First-principles data

Q: What does DFT-HSE06 give for a neutral chromium antisite on the zirconium site (CrZr) in monoclinic Cr1 N6 Ti3 Zr2 (C2/m, #12) (24 atoms per supercell) (remark: doubtful)?
A: The total spin magnetic moment of the cell is 5.95 μ_B and the highest spin moment of any atom is 2.603 μ_B.

Task: estimate the DFT-r2SCAN result for an indium dopant on a gallium site (InGa) (next to 2 As and 2 Se) in tetragonal Ag1 As2 Ga3 Se2 (P-4m2, #115) (1/12 substitution).
Answer: cell parameter a 4.019 Å, unit cell dimension c 11.99 Å, average bond length at the dopant site (4 nearest neighbors) 2.601 Å and volume change per atom 1.471 %